bare low-quartz SiO2(0001) closed by Si-O-Si bridges, band of the rock of CH3 bonded to Si (the highest in wavenumber of 3 such; 3 modes per cell) at the reacting site after the step SiMe3(NMe2) → SiMe3* + NMe2*, cell covering 1.4 square nanometres by rev-vdW-DF2 (remark: not checked against measurements; the product may have lower forms) => infrared intensity (per cell, field normal to the surface) 69 km/mol